Simulation summary

1. Zr3TiN4 (space group P4/mmm), -0.75% biaxial strain in the (001) plane: LDA (VWN) density of states within about 0.2 eV of the Fermi energy 0.378 states/eV per atom